Calculated properties

Calculations on the F_i–Si_C complex in 4H-carborundum (at the h site of C, total magnetic moment 1 μ_B for q = 0 and 0 μ_B for q = -1) with HISS (remark: one charge is never the lowest (negative U); this method missed its lab check) yield a (0/-) acceptor level above the valence band of 1.42 eV and a (0/-) acceptor level below the conduction band of 2.26 eV.
Calculations on a C_i center in tetragonal hafnium(IV) oxide with DD-RSH-CAM (remark: a lower state may be missing; this method missed its lab check) yield a (2+/2-) transition level above the valence band of 4.49 eV and a (2+/2-) transition level below the conduction band of 2.86 eV.